Crystal & Symmetry & Theory & Volume [Å³/atom] \\
\hline
PtGaAl & F-43m & DFT-r2SCAN & 17.2 \\
Tc4PH3 & R3m & DFT-r2SCAN & 9.3 \\